DFT results

Na2Hg2O2(O2) [P-1] / DFT-HSE06 / theoretical minimum vertical gap between the valence and conduction bands 1.61 eV
HfV4O6 [C2, #5] / r2SCAN+U / theoretical minimum vertical gap between the valence and conduction bands 2.16 eV